Calculated properties

Formula, Symmetry, Case, Theory, E_form [eV]
Si4 Ta1 Ti1, Amm2, "neutral missing silicon atom (V_Si) (site 2 of 4), relative to the pure elements, supercell of 30 atoms", PET-MAD-S 1.6 (machine-learned potential), -0.02